DFT results

rev-vdW-DF2 gives the reaction MoO(HCl)(NH2)Cl2* → MoO(NH2)Cl2* + HCl* on Mo/N-terminated β-Mo2N(001) (remark: the saddle is mainly another motion than the bond's breaking) a Mo-Cl bond length in the transition state (breaking bond) of 4.25 Å, an abs(ν_imag) at the TS, rigid slab of 89 cm-1, a Bader charge on the adsorbate in the transition state (net) of -1.27 e and a zero-point vibrational energy correction to the forward reaction barrier of -0.03 eV.

rev-vdW-DF2 predicts that Mo–Cl bond scission in MoCl* to give Mo* and Cl* on Si-modified Mo(321) (16.2 Si adatoms per nm²) (A = 1.11 nm²) (remark: the surface itself rearranges) has a Mo-Cl bond length in the transition state (breaking bond) of 3.39 Å, an abs(ν_imag) at the TS, rigid slab of 40 cm-1, a Bader charge on the adsorbate in the transition state (net) of -0.53 e and a zero-point vibrational energy correction to the forward reaction barrier of -0.01 eV.